Q: What does PBEsol give for a (11-20) surface slab of zirconium diboride (~8 Å thick, outermost Zr replaced by Sc)?
A: The density of states within about 0.2 eV of the Fermi level is 0.395 states/eV per atom.

Task: estimate the PBE result for the WC-type molybdenum mononitride (11-20) surface (P-6m2) (7.2 Å slab).
Answer: density of states within about 0.2 eV of the Fermi level 0.682 states/eV per atom

Q: What does PBEsol give for WMoN (Imma)?
A: The density of states within about 0.2 eV of the Fermi level is 0.501 states/eV per atom.

Q: What does PBEsol give for the (110) surface of TiCoCuAl (P4mm) (5.9 Å film)?
A: The density of states within about 0.2 eV of the Fermi level is 0.635 states/eV per atom.

Q: What does LDA give for the (111) surface of Fe3Ge (Pm-3m) (6.3 Å film) (remark: doubtful)?
A: The density of states within about 0.2 eV of the Fermi level is 0.782 states/eV per atom and the spin polarisation near the Fermi level is -54.97 %.

Task: estimate the PBE result for a (001) surface slab of manganese ditelluride (~8 Å thick, outermost Mn replaced by Cr).
Answer: density of states within about 0.2 eV of the Fermi level 0.531 states/eV per atom, spin polarisation near the Fermi level 72.07 % and largest spin moment on one atom 3.098 μB

Task: estimate the PBE result for the L12 Ag3Au (111) surface (9.6 Å slab) (remark: doubtful).
Answer: density of states within about 0.2 eV of the Fermi level 0.235 states/eV per atom

Task: estimate the AM05 result for a (101) film of CuO (about 8 Å thick, with S for the outermost O).
Answer: density of states within about 0.2 eV of the Fermi level 0.489 states/eV per atom, spin polarisation near the Fermi level 3.30 % and largest spin moment on one atom 0.235 μB